Computed values

Task: estimate the optB88-vdW result for Hg2In (100) (space group I4/mmm) (9.2 Å thin film).
Answer: electronic density of states near the Fermi level (within about 0.2 eV) 0.366 states/eV per atom

Task: estimate the rev-vdW-DF2 result for S substituting for Se (next to 3 Nb) in NbMoSe4 (space group P-6m2) (1 in 16).
Answer: unit-cell parameter a 3.379 angstrom, unit-cell parameter c 12.62 angstrom, average of the 3 shortest interatomic distances from the doping site 2.453 angstrom and lattice volume change on a per-atom basis -0.750 %

Q: What does LAK give for ScSbSe2Te (space group R3m)?
A: The hole effective mass (harmonic mean over directions) is 0.325 mₑ.

Q: What does PBEsol give for PdPtTe2 (11-20) (space group P-3m1) (10.5 Å thin film)?
A: The vacuum work function is 4.7 eV.

Q: What does PBEsol give for the neutral point defect v_Te (next to 3 Bi) in a sheet of MnBi2Te4 (28-site supercell)?
A: The total magnetic moment per cell is 20 μB and the highest spin magnetic moment among all atomic sites is 4.047 μB.

Task: estimate the PBEsol result for the neutral point defect v_I (site 3 of 6) in AuCu2I3 (space group P3m1) (36-site supercell).
Answer: average outward breathing displacement of the defect's nearest neighbours 0.718 angstrom and maximum host-atom displacement Δr_max 1.003 angstrom

Q: What does PBE give for the (010) facet of SiC (carborundum) (space group Cm) (5.6 Å thin film)?
A: The avg. NN distance r_NN is 1.689 angstrom, the separation of the film's two opposite outermost atomic planes is 4.669 angstrom and the closest atom–atom distance is 1.408 angstrom.

Task: estimate the PBE result for the neutral point defect Te_Pt in moncheite (platinum ditelluride) (Te-rich limit, 27-atom supercell) (remark: doubtful: it includes the strain energy of another functional's geometry).
Answer: energy of formation 1.2 eV

Task: estimate the HSE06@PBE result for a two-dimensional (2D) nanosheet of InGaSe2 (space group P6_3mc) (2L) (remark: doubtful).
Answer: ionization potential (IP) 5.8 eV

Q: What does MACE-MPA-0 (machine-learned potential) give for B2 MgAu (space group Pm-3m)?
A: The E_f is -0.6 eV per atom.

Q: What does PBEsol give for the (101) surface of Th2Ag (space group I4/mcm) (9.1 Å film)?
A: The vacuum work function is 3.4 eV.

Q: What does PBE give for SnGe2S5O (space group P1)?
A: The CBM effective mass is 0.43 mₑ.